First-principles data

| Formula | Space group | Theory | Result |
|---|---|---|---|
| CrGa$_{4}$ | Im$\bar{3}$m | r2SCAN meta-GGA | elastic tensor component C$_{11}$ 188 GPa; elastic tensor component C$_{12}$ 57.4 GPa; elastic tensor component C$_{44}$ 80.3 GPa |
| Pd$_{16}$S$_{7}$ | I$\bar{4}$3m | r2SCAN meta-GGA | elastic tensor component C$_{11}$ 177 GPa; elastic tensor component C$_{12}$ 126 GPa; elastic tensor component C$_{44}$ 42.2 GPa |
| Ti$_{3}$Ni$_{4}$ | R$\bar{3}$ | r2SCAN meta-GGA | elastic tensor component C$_{11}$ 240 GPa; elastic tensor component C$_{12}$ 160 GPa; elastic tensor component C$_{13}$ 136 GPa; elastic tensor component C$_{33}$ 282 GPa; elastic tensor component C$_{44}$ 37.8 GPa; elastic tensor component C$_{14}$ -7.8 GPa |
| Cr2TeSe2 | Immm | r2SCAN meta-GGA | elastic tensor component C$_{11}$ 109 GPa; elastic tensor component C$_{12}$ 31.0 GPa; elastic tensor component C$_{13}$ 38.0 GPa; elastic tensor component C$_{22}$ 143 GPa; elastic tensor component C$_{23}$ 32.4 GPa; elastic tensor component C$_{33}$ 82.5 GPa |
| C$_{8}$H$_{10}$Cu$_{2}$F$_{4}$N$_{4}$O$_{2}$ | P2$_{1}$/c | r2SCAN+rVV10 | elastic tensor component C$_{44}$ 13.2 GPa; elastic tensor component C$_{55}$ 16.4 GPa; elastic tensor component C$_{66}$ 6.4 GPa; elastic tensor component C$_{15}$ -0.8 GPa; elastic tensor component C$_{25}$ -5.2 GPa; elastic tensor component C$_{35}$ 2.2 GPa |
| EuAuSb | P6$_{3}$/mmc | r2SCAN+rVV10 | elastic tensor component C$_{11}$ 138 GPa; elastic tensor component C$_{12}$ 69.3 GPa; elastic tensor component C$_{13}$ 31.9 GPa; elastic tensor component C$_{33}$ 62.9 GPa; elastic tensor component C$_{44}$ 29.4 GPa |
| PdPtGe2 | Pmn21 | r2SCAN meta-GGA | elastic tensor component C$_{44}$ 87.2 GPa; elastic tensor component C$_{55}$ 67.2 GPa; elastic tensor component C$_{66}$ 71.6 GPa |
| rock-salt YAs | Fm-3m | r2SCAN meta-GGA | elastic tensor component C$_{11}$ 190 GPa; elastic tensor component C$_{12}$ 27.5 GPa; elastic tensor component C$_{44}$ 45.6 GPa |